Calculated properties

rhombohedral Al₄InP₄Sb (space group R3m, no. 160), -3% strain applied along the [11-20] axis
functional: DFT (PBEsol)
strain energy per atom: 6.578 meV atom⁻¹
uniaxial stress σ (positive in tension): -2.896 GPa

tetragonal Nb₄N₅ (space group I4/m, no. 87)
functional: v2-sregTM
electronic density of states near the Fermi level (within about 0.2 eV): 0.216 states/eV per atom

Mo3Mn (space group Cmmm)
functional: PET-OMat-S (machine-learned potential)
remark: without LO-TO splitting
highest-frequency Γ mode without LO–TO splitting: 272 1/cm

tetragonal Ga₃V (space group I4/mmm, no. 139)
functional: DFT (PBEsol)
mean atomic volume: 14.2 Å3/atom

AuInTe2 (space group I-42d)
functional: SOGGA
wavenumber of the lowest-lying optical phonon at the Brillouin zone centre (negative if imaginary): 22.20 1/cm

V3CrRu4 (space group Im-3m)
functional: PET-OMat-S (machine-learned potential)
E_f: -0.13 eV per atom

tetragonal zinc titanium nitride (space group I-42d, no. 122), +2.25% shear deformation between [001] and [100]
functional: hybrid DFT (HSE06)
computed band gap: 2.75 eV

monoclinic Zn₂Be₂TeSe₃ (space group Pm, no. 6), +2% (100) biaxial strain
functional: optB88-vdW
mean atomic volume: 22.3 Å3/atom

tetragonal vanadium monoxide (space group P4/nmm, no. 129), +2.25% shear deformation between [100] and [001]
functional: DFT (LDA)
wavenumber of the lowest-lying optical phonon at the Brillouin zone centre (negative if imaginary): 146.8 1/cm

rhombohedral Sn₄SSeTe₂ (space group R-3m, no. 166), P = 1.5 GPa
functional: DFT (LDA)
remark: without LO-TO splitting
highest-frequency Γ mode without LO–TO splitting: 200 1/cm

tetragonal Ga₂CS (space group I-42d, no. 122), -3.6% (100) biaxial strain
functional: HSEsol
computed band gap: 2.13 eV

monoclinic InAgTe₂O₈ (space group C2/m, no. 12), in the unit cell of AgInSe₂O₈
functional: hybrid DFT (HSE06)
mean distance to the closest neighbouring atom: 1.864 Å
mean Te-site bond distance (CN = 4): 1.804 Å

trigonal SnPbMgS₃ (space group P3m1, no. 156)
functional: HSEsol
computed band gap: 0.47 eV

triclinic As₂SO (space group P-1, no. 2)
functional: r2SCAN+D3(BJ)
electronic density of states near the Fermi level (within about 0.4 eV): 0.095 states/eV per atom
G_VRH: 13.89 GPa
Young's modulus (Voigt–Reuss–Hill average): 34.20 GPa
maximum zone-centre phonon frequency ω_max of the modelled cell: 629.0 1/cm
Poisson's ratio from the Hill-averaged bulk and shear moduli: 0.231

trigonal PtSnHfS₆ (space group P3m1, no. 156)
functional: r2SCAN+D3(BJ)
computed band gap: 1.03 eV

rhombohedral Al₅Ga₂P₄As₃ (space group R3m, no. 160)
functional: DFT (PBEsol)
mean atomic volume: 21.4 Å3/atom

rutile niobium dioxide (space group P4₂/mnm, no. 136), in the unit cell of MoO₂
functional: PBEsol+SOC
electronic density of states near the Fermi level (within about 0.2 eV): 0.750 states/eV per atom

orthorhombic MgGaInO₄ (space group Imma, no. 74)
functional: hybrid DFT (HSE06)
computed minimum vertical band gap: 3.913 eV
directional harmonic mean hole mass ⟨1/mh*⟩⁻¹: 1.323 m_e

rhombohedral La₂Ge₂Te (space group R-3m, no. 166)
functional: DFT (PBEsol)
electronic density of states near the Fermi level (within about 0.2 eV): 0.400 states/eV per atom

monoclinic magnesium silicon arsenide (space group Cm, no. 8)
functional: DFT (r2SCAN)
E_f: -0.37 eV per atom

monoclinic SnGe₄S₂Te₃ (space group Cm, no. 8)
functional: optB86b-vdW
mean atomic volume: 25.5 Å3/atom

tetragonal PtCuCaSi₂ (space group I-4m2, no. 119), -1.2% (001) biaxial strain
functional: DFT (LDA)
electronic density of states near the Fermi level (within about 0.2 eV): 0.466 states/eV per atom

SrCaS2 (space group R-3m)
functional: DFT (PBEsol)
wavenumber of the lowest-lying optical phonon at the Brillouin zone centre (negative if imaginary): 130.9 1/cm
orientationally averaged electronic relative permittivity εr,∞: 5.040
orientationally averaged refractive index in the long-wavelength limit: 2.245
Δn (ne − no): 0.004

Ca5Te3SSe (space group Cm)
functional: DFT (PBEsol)
E_f: -1.82 eV per atom

monoclinic MgBaB₂O₅ (space group C2, no. 5)
functional: r2SCAN+D3(BJ)
remark: without LO-TO splitting
highest-frequency Γ mode without LO–TO splitting: 1381 1/cm

RbK5P2 (space group P3m1), -1.5% biaxial strain in the (0001) plane
functional: PET-OMat-S+D3(BJ) (machine-learned potential)
strain energy per atom: 1.980 meV atom⁻¹
average in-plane stress (σxx + σyy)/2 (tensile > 0): -0.636 GPa

trigonal Zn₂KRbSb₂ (space group P-3m1, no. 164)
functional: revTPSS
electron band mass: 0.06 m_e

orthorhombic V₅Ge (space group Cmmm, no. 65), P = 15 GPa
functional: DFT (PBEsol)
remark: without LO-TO splitting
highest-frequency Γ mode without LO–TO splitting: 369 1/cm

Ag2B2TeS2Se (space group C2)
functional: DFT (PBEsol)
transverse wave speed cT in a polycrystalline solid: 2.177 km s⁻¹
Debye temperature ΘD from the average sound velocity: 278.5 K

monoclinic Ga₄In₂AsP₃Sb₂ (space group C2, no. 5)
functional: PET-OMAD-S (machine-learned potential)
E_f: -0.20 eV per atom

trigonal ZrKCsF₆ (space group P312, no. 149), biaxially strained by -4.5% in the (10-10) plane, cell otherwise fixed
functional: DFT (PBEsol)
remark: without LO-TO splitting
highest-frequency Γ mode without LO–TO splitting: 573 1/cm

rhombohedral Zn₃CuCa₂ (space group R-3m, no. 166)
functional: hybrid DFT (HSE06)
computed band gap: 0.00 eV